DFT results

We ran r2SCAN on an O atom (bonded to 1 In, 1 Ga and 1 Zn; 2.97 Å from the defect) at interstitial H (charge -1; as a hydroxyl; nearest metals Zn at 2.5 Å, Zn at 2.5 Å, Zn at 2.6 Å, Ga at 2.7 Å and In at 2.8 Å) in amorphous phase of In-Ga-Zn-O with 1:1:2 cation stoichiometry (remark: not checked against measurements; a learned potential made the glass; metals trap two of the electrons, and in HSE06 such forms are almost never as stable as charge +1; includes a lasting rearrangement of the glass; without the cell's charged background, about 0.2 eV higher per unit of positive charge; with the core hole its sign may differ) and found that its initial-state O 1s core-level binding energy shift relative to the O average in the defect-free film is -0.16 eV and its O 1s binding energy shift without final-state effects, relative to the same atom in the absence of the defect is -0.20 eV. When the solution-phase Si-Si bond oxidation of SiH(SiH3)2-SiH3 (Si cluster model, oxidizer: H2SO5, solvent: water) (3 further explicit waters, etchant at 1 mol/L, its parts already together, one-step oxidation) is calculated with r2SCAN-D4/SMD//B3LYP-D4 (remark: this method missed its lab check), the G_rel of the reactant complex (RC) at 25 °C, with the infinitely separated reactants set to zero is 38.2 kJ/mol, the Gibbs energy of the transition state relative to the separated reactants (2 Si-O bonds form, Si-Si breaks, O-O breaks and 2 H transfers, 25 °C) is 81.7 kJ/mol and the product-complex free energy at 25 °C, referenced to the free reactants is -438.6 kJ/mol. When polar o-HfO2 with 6.25% of the cations replaced by Y, placed by filling adjacent cation planes normal to its b axis in turn, and 1.56% of the O sites vacant for compensation (stress-free, Hf30Y2O63 cell, uniform polarization reversal through the tetragonal structure) is calculated with r2SCAN (remark: the same calculation in r2SCAN+rVV10 missed its lab check; real films switch at far lower fields), the ideal coercive field from the steepest point of the switching energy profile, forward is 15.8 MV/cm and the intrinsic coercive field for backward switching, from the steepest slope of the energy path is 12.8 MV/cm. We ran PBEsol on HSE06 geometries on substitutional Pt in Si-I (charge +1, spin 1/2, about C3v symmetry, nucleus: Si with 3 Si at 2.35 to 2.38 Å and 1 Pt at 2.36 Å, 3.93 Å from the atom with the most spin, mean of 3 alike) and found that its Voronoi spin population of the atom is 0.043 electrons. We ran PBEsol on layered hexagonal GaN co-doped with 25 cat% Mg and 25 cat% Hf, held flat (stress-free, one quasi-random Ga24Mg12Hf12N48 cell) (remark: not checked against measurements) and found that its E − Ewz is 102.2 meV per formula unit. When the (010) face of orthorhombic NiSi (Pnma, b shortest), initially bare, with bromine adsorbed at an areal density of 10.6 atoms nm⁻² (1.13 nm² cell) is calculated with rev-vdW-DF2//r2SCAN+rVV10 (remark: a rebuilt layer, which a real surface needn't reach; the starting surface has a lower form), the Φ is 5.11 eV and the work function change relative to the unmodified surface is 0.24 eV. We ran PBE0-D3(BJ) on gaseous B(iPr)Cl2 and found that its B-C bond distance, center to ligand is 1.562 Å, its B-Cl bond distance, center to ligand is 1.753 Å, its q_IAO of the central B is 0.23 e and its net atomic charge of the central boron atom by Bader partitioning is 2.01 e. When gaseous AuCl(C2H4) (name: chloro(ethylene)gold) is calculated with PBE0-D3(BJ)//ωB97X-D3(BJ) (remark: not checked against measurements), the first vertical ionization energy is 9.61 eV, the adiabatic IP is 9.59 eV, the vertical electron affinity is 0.12 eV, the electron affinity E(optimized neutral) − E(optimized anion) is 0.87 eV and the VDE of the anion is 2.25 eV.